First-principles data

Cl-passivated Si(001)-(2×1), neutral Ge atom on Si's site, 2.36 nm² surface cell / HSE06-D3(BJ)//r2SCAN+rVV10 (remark: r2SCAN+rVV10 missed its lab check) / segregation energy to the 6th atomic layer from the 9th (negative = energetically favored): 0.00 eV
H-passivated Ge(001)-(2×1), neutral As atom on Ge's site, 1.28 nm² surface cell / rev-vdW-DF2//r2SCAN+rVV10 (remark: r2SCAN+rVV10 missed its lab check) / segregation energy to the 6th atomic layer from the 9th (negative = energetically favored): -0.01 eV / segregation energy from the ninth atomic layer to the top atomic layer, with that site's H gone to the gas as ½ H2 (negative if favourable): -0.84 eV
H-covered Si(001)-2×1, strained by −3.0% in its plane, neutral Pb atom on Si's site, 2.22 nm² cell / r2SCAN+rVV10 (remark: this method missed its lab check) / segregation energy from the ninth atomic layer to the sixth atomic layer (negative if favourable): -0.02 eV
Cl-covered Ge(001)-2×1, neutral In atom on Ge's site, 1.28 nm² cell / rev-vdW-DF2//r2SCAN+rVV10 (remark: r2SCAN+rVV10 missed its lab check) / segregation energy to the 6th atomic layer from the 9th (negative = energetically favored): -0.02 eV / segregation energy from the ninth atomic layer to the top atomic layer, with that site's Cl gone to the gas as ½ Cl2 (negative if favourable): 1.36 eV